Simulation summary

- clean (10-10) surface of GaN, reaction NH3(g) → NH2* + H* (dissociative adsorption; NH2 goes to the In atom and H to the N atom) at two bonded surface atoms (bare In and bare N), 1.32 nm² cell: RPBE//r2SCAN+rVV10 (remark: not checked against measurements) adsorption energy before reaction (negative if bound) -1.11 eV, reaction energy (from the separated reactants to the product) -1.53 eV
- O_i in the interfacial region of GeO2 on Ge(001), 1.2 Å into the Ge from interface 1, bonded to 2 Ge at charge 0, bonded to 2 Ge at charge -2: hybrid DFT (HSE06) (remark: one site in one model; its rebonding leaves an atom further out short of a bond; not converged with the cell's size; its depth differs with its charge; this method missed its lab check) effective correlation energy U (charge -1) -1.10 eV
- gallium(III) nitride (GaN) (F-43m, cubic), in tension along [110], other stresses relaxed: DFT (r2SCAN) true tensile stress (at 30% tensile strain) 34.8 GPa, true tensile stress (at 32.5% tensile strain) 32.0 GPa
- hydroxylated α-Al2O3(0001), with 15.3 bridging OH per nm², band of the bend of OH bonded to two Al (the 2nd highest in wavenumber of 3 such; 2 modes per cell) at the reacting site before the step O-H* + SiPh(OMe)3 → O-SiPh(OMe)2* + MeOH, 1.4 nm² cell: DFT (PBEsol) (remark: not checked against measurements; less sure, as it couples to atoms that were held) infrared intensity (per cell, field normal to the surface) 5.7 km/mol
- interstitial H in amorphous In-Si oxide (In:Si = 5:1), 155-atom sample no. 2: r2SCAN + transition-state theory (remark: a learned potential made the glass; not checked against measurements) ratio of the proton's diffusivity to the deuteron's (at 100 °C) 1.4, ratio of the proton's diffusivity to the deuteron's (at 200 °C) 1.3, ratio of the proton's diffusivity to the deuteron's (at 300 °C) 1.3, ratio of the proton's diffusivity to the deuteron's (at 400 °C) 1.2
- lone Rh ad-atom on Ni(100): RPBE (remark: the same calculation in r2SCAN+rVV10 missed its lab check on metal adatoms) adsorption energy from the free atom (negative if bound) -4.238 eV
- α-cristobalite SiO2(101) at a hydroxyl coverage of 4.9 nm⁻² (one OH per silanol Si), reaction O-SiH2(NEt2)* + NH3 → O-SiH(NH2)(NEt2)* + H2 (co-reactant's ligand exchange; following O-H* + SiH2(NEt2)2 → O-SiH2(NEt2)* + HNEt2; the grafted Si is bonded to one O of the surface), 1.63 nm² cell: RPBE//r2SCAN+rVV10 (remark: r2SCAN+rVV10 missed its lab check on barriers; a higher saddle may lie on the way) activation barrier (from the adsorbed state) 1.53 eV, transition-state energy (relative to the separated reactants) 1.18 eV, reverse barrier (from the adsorbed products) 1.64 eV
- rutile stannic oxide, As_O defect, charge +3, As relaxed off the site, like an interstitial beside a vacancy, no free-carrier scattering, 1e20 defects/cm³, averaged over directions: PBEsol (partly with r2SCAN force constants) + T-matrix and Boltzmann transport (remark: the same calculation in r2SCAN missed its lab check on dopants that give free carriers; the defect's scattering is probably a little low) reduction of the lattice thermal conductivity at 300 K 55 %, added thermal resistivity at 300 K 31 m K/kW
- 4H-silicon carbide (P63mc, hexagonal), P_C–Sc_Si center, on the quasi-cubic site of C and the quasi-cubic site of Si, net spin 1 μB at charge +1 and 0 μB at charge 0: DD-r2SCAN transition level above valence band (+1/0) 0.47 eV, transition level below conduction band (+1/0) 3.04 eV
- Si–Ge bond cleavage in Si(OH)3-GeH3 (SiGe cluster model) by HF2⁻ and NH4⁺ in aqueous solution, 3 further explicit waters, etchant at 1 mol/L, its parts already together, associative path: PBE0-D3(BJ)/SMD//B3LYP-D4 (remark: this method missed its lab check; the change with temperature is unreliable; ωB97M-V's barriers for Ge and SiGe are far above those from measured etch rates) log10 of the Eyring rate per bond in s⁻¹ (80 °C, 1 mol/L of preassociated etchant) 4.6
- crystalline InAlP2 (P-4m2) with 3.4×10²⁰ cm⁻³ of Zn impurities at 3.12% In-site occupancy, ordered alloy, periodic array of neutral dopants, at the undoped r2SCAN lattice, no spin-orbit coupling: DFT (r2SCAN) (remark: the same calculation in HSE06 missed its lab check) optical effective mass of the holes 0.601 m_e, unscreened plasma energy 0.884 eV
- otherwise hydrogen-covered germanium (001)-(2×1) surface, reaction PH2* + H* → PH* + H2(g) (elimination from an adsorbed fragment; the group's H leaves with the other site's H) at the two atoms of one dimer (Ge-PH2 and Ge-H), 2.56 nm² cell: RPBE//r2SCAN+rVV10 (remark: not checked against measurements) reaction energy (to the separated products, at the best site found) 0.91 eV
- bare Ta(110), In atom (in CH3In; bonded to C, and to 3 Ta of the surface) of reacted InMe3 (split into CH3In (on Ta) and 2 × CH3 (on Ta)), coverage 0.81 per nm²: r2SCAN+rVV10 (remark: other products may be lower) bond length In-C 2.15 Å, shortest bond length In-Ta (to the surface) 2.94 Å, longest bond length In-Ta (to the surface) 2.97 Å, height above the adsorbate-free surface's top heavy atom 2.4 Å
- reaction Rh(hfac)(CO)* → Rh(hfac)* + CO* on Rh(100), hfac: hexafluoroacetylacetonate: rev-vdW-DF2 (remark: this method missed its lab check) activation barrier from the adsorbed reactant 0.46 eV
- H diffusion along the coincidence interface of Mo(110) with Si-terminated 3C-SiC(111), matched at 6:5 surface cells, rotated by 19.5°, SiC strained by 2.3% and 0.2%: RPBE (remark: the same calculation in r2SCAN missed its lab check; an idealized interface) energy of the substitutional H above the most stable state of H there 0.85 eV, energy of the interstitial H above the most stable state of H there 0.00 eV
- an O vacancy with added 2 F near the interface of orthorhombic HfO2(100) on amorphous SiO2, 0.3 Å into the orthorhombic HfO2 from interface 1: hybrid DFT (HSE06) (remark: one site in one model; this method missed its lab check) isotropic O-17 hyperfine coupling of the atom with the most spin (charge state +1) -47.6 MHz